DFT results

* barium fluoride BaF2 (space group P6_222, No. 180): PBE net moment 0.0 μB per atom